We ran DFT-PBEsol on Lu2S2Te in Immm and found that its hole mass (harmonic mean over directions) is 0.292 m_e, its shear modulus (Hill average) is 28.17 GPa, its Young's modulus (Hill average) is 71.36 GPa, its Poisson's ratio (Hill average) is 0.267 and its longitudinal speed of sound in a polycrystal is 3.657 km/s.
When BaCa2Bi2 in P-3m1 is calculated with GLLB-SC, the hole mass (harmonic mean over directions) is 0.393 m_e.
We ran DFT-r2SCAN on Ag₂Cd₂I₃Cl₃ in Cm, #8 (remark: doubtful) and found that its hole mass (harmonic mean over directions) is 0.864 m_e.
When Rb₄Na₂PAs in P6̄m2, #187 is calculated with DFT-r2SCAN, the hole mass (harmonic mean over directions) is 1.011 m_e.
When Si3Ge2Sn in I-4m2 is calculated with r²SCAN+rVV10, the hole mass (harmonic mean over directions) is 0.143 m_e.
We ran DFT-r2SCAN on Sr₃Lu₂O₅Te in P4/mmm, #123 (remark: doubtful) and found that its hole mass (harmonic mean over directions) is 0.712 m_e.
When Al₂B₄N₅P in R3, #146 is calculated with DFT (LDA), the hole mass (harmonic mean over directions) is 1.178 m_e.
When Mg₂PbSiSb₄ in I4̄, #82 is calculated with DFT-r2SCAN, the hole mass (harmonic mean over directions) is 0.148 m_e.
When KLi₂Sb in R3̄m, #166 is calculated with DFT (LDA), the hole mass (harmonic mean over directions) is 0.265 m_e.
When Hg3Te2I2 in I213 is calculated with MS1, the hole mass (harmonic mean over directions) is 1.045 m_e.
When Ba₆ZrTe₃Se₅ in Fmm2, #42 is calculated with r²SCAN+D3(BJ)-ATM, the hole mass (harmonic mean over directions) is 0.605 m_e.
When SrSnTeO6 in P312 is calculated with HLE17, the hole mass (harmonic mean over directions) is 5.154 m_e.